First-principles data

formula & space group & system & theory & remark & result \\
\hline
monoclinic Ga₂O₃ & - & calcium dopant on a gallium site paired with a chlorine dopant on an oxygen site, charge +2, spin 1, on the Ga site with 4 O at a mean 1.84 Å and the O site with 3 Ga at a mean 1.91 Å, about C1 symmetry, nucleus: Ca with 6 O at 2.11 to 2.58 Å and 1 Cl at 2.60 Å, part of the defect, 2.18 Å from the atom with the most spin & DFT-HSE06 & the isotropic part lacks core polarization & Ca-43 hyperfine principal value with the smallest modulus -2.57 MHz; Ca-43 hyperfine principal value with the intermediate modulus -2.71 MHz; ⁴³Ca hyperfine tensor eigenvalue of largest absolute value -7.25 MHz \\
FeCl2(10-14) & - & reaction FeI* + Cl* → Fe vacancy + FeClI(g) at a top Fe atom (originally bonded to 5 Cl), 1.50 nm² cell & RPBE//r²SCAN+rVV10 & not checked against measurements; includes a rearrangement of the surface; its electronic state is in doubt; the vacancy's form may be peculiar to r2SCAN+rVV10 & desorption energy of the volatile etch product 0.08 eV \\
Cl-passivated Si(111) (one Cl per top-layer Si) & - & one impact of a neutral 50 eV Ar atom, incidence normal to the surface, impact site 0.1 Å from the uppermost Si atom, passing 0.10 Å from Cl sitting 2.1 Å above the top and 0.10 Å from Si sitting at the top, target at 0 K & PBEsol on r²SCAN geometries & not checked against measurements; the slab is thin for this impact; one trajectory, not a mean & E(relaxed slab) + E(departed species at rest) − E(initial slab) − E(free projectile) 6.00 eV \\
Zn_Hf defect near the interface between amorphous HfO₂ and the amorphous InGa₃Zn₂O₈ beneath it & - & 0.9 Å deep into the amorphous HfO₂ from interface 2, 6-fold coordinated by O, Fermi level at a-InGa₃Zn₂O₈ VBM, hcp Zn and hcp Hf as references & HISS & one site in one model; a hybrid's energy for a metal is a doubtful reference; not checked against measurements & formation energy for a defect charge of 0 8.82 eV; formation energy for a defect charge of -1 11.53 eV; formation energy for a defect charge of -2 13.32 eV \\
rutile TiO2 with 1 S for O in 16 formula units & - & stress-free, space group Fmm2, the ideal rutile cell's axes a ≤ b & PBEsol on r²SCAN+rVV10 geometries & this method missed its lab check; the rutile cell can't hold a distortion that may lower it & optical dielectric constant ε_opt (E ∥ a) 7.41; bb component of the electronic dielectric tensor 7.41; ε∞ along c 9.24 \\
bare AlN(10-10) & - & ordered monolayer of the phosphonic acid C12H11O3P (R-PO(OH)2 → RPO3H* + H*, R = biphenyl-4-yl, H* on a surface anion) & rev-vdW-DF2 & this kind of calculation missed its lab check; at one density or more, protons moved, so the layer isn't quite the equation's product; at one density or more, the molecules pull a cation off the surface, and may etch it & coverage Γ of lowest E per molecule (tested at 2.59, 3.24 and 4.32) 3.24 molecules/nm² \\
Rh atom inserted into amorphous Sc₂O₃ & - & q = 0, ensemble mean over amorphous models, lowest-energy site in each & DFT-r2SCAN & a learned potential made the glass & Bader partial charge of rhodium 0.10 e; total magnetisation 1 μ_B \\
Ti2AlN & P63/mmc & interstitial Cl, under 1 bar each of HCl and H2, if no compound forms & r²SCAN+rVV10 on rescaled r²SCAN geometries & not checked against measurements & log10 of the equilibrium concentration of dissolved Cl in atoms per host atom at 100 °C -43.0; log10 of the equilibrium concentration of dissolved Cl in atoms per host atom at 400 °C -26.4; log10 of the equilibrium concentration of dissolved Cl in atoms per host atom at 800 °C -18.6 \\
Si–H bond-breaking reaction of the model silicon cluster Si(SiH₃)₃-H with water in the aqueous phase & - & 4 additional explicit water molecules, pure water, associative mechanism & LC-ωPBE-D3(BJ)/SMD//B3LYP-D4 & this method missed its lab check & Gibbs energy change ΔG for forming the prereaction complex from the separated reactants at 25 °C 24.8 kJ mol⁻¹; free energy of activation from the separated reactants to the first transition state at 25 °C (Si–O bond formation with 2 hydrogen transfers) 124.7 kJ mol⁻¹; relative Gibbs energy of the intermediate adduct (25 °C, separated reactants taken as zero) 127.3 kJ mol⁻¹; free-energy change at 25 °C on going from the separated reactants to the second transition state (in which Si–H breaks and 2 H transfers occur) 127.3 kJ mol⁻¹; free energy of the product complex with respect to the isolated reactants at 25 °C -13.1 kJ mol⁻¹ \\
fluorinated bixbyite In2O3(111), with 3.4 F per nm² & - & ligand transfer F* + HBr → Br* + HF, which hands Br to a top In atom (originally bonded to 3 O and 3 F), 1.78 nm² cell & RPBE//r²SCAN+rVV10 & r2SCAN+rVV10 missed its lab check on barriers; a barrierless path may exist & transition-state energy relative to the separated reactants 0.72 eV; reverse activation energy from the adsorbed products 1.17 eV \\
a-SiO₂ (normal density, bond-switching model) & - & reaction Si-O + HCl → Si-Cl + H-O of one molecule with one Si-O bond, single 1.62 Å bond picked for low TS energy, attacked Si 4-fold coordinated by O, leaving O 2-fold coordinated by Si, bond angle at that O 122° & r²SCAN+rVV10 & the glass is a bond-switching model; the attacked bond doesn't fully break & change in zero-point energy from the isolated gas molecule and empty glass to the transition state 0.00 eV; ZPE correction to the reaction energy (from the gas-phase molecule and pristine glass) 0.15 eV \\
pristine Co(0001) & - & Mg atom (bonded to 3 C, and to 3 Co of the surface) of intact adsorbed MgCp2, coverage 1.19 × 10¹⁴ cm⁻² & RPBE ΔSCF on r²SCAN+rVV10 geometries & not checked against measurements; partly dissociated, with a bond stretched by over 18%; at best metastable, as a reacted form is lower & core-level Mg 2p3/2 binding-energy shift (relative to Mg bonded to 10 C in gaseous MgCp2, after adding the adsorbate-free surface's work function) -1.68 eV \\